{"compound": "ZrVCSn", "space_group": "No. 156", "method": "PET-OMat-S (machine-learned potential)", "formation energy [eV per atom]": 0.77}